[ωB97X-D3(BJ)] MoF5···H2O2 precursor complex on the gas-phase protolysis pathway to Mo(OOH)F4 + HF, calculated as a doublet: distance between the Mo and F atoms whose bond is broken in the reaction = 1.91 Å, Mayer bond order of the reaction's scissile Mo–F bond = 0.78, distance between the H and O atoms whose bond is broken in the reaction = 0.98 Å, Mayer bond order of the reaction's scissile H–O bond = 0.93, r_Mo–O (bond formed during the reaction) = 2.26 Å, MBO of the Mo–O bond that forms in the reaction = 0.40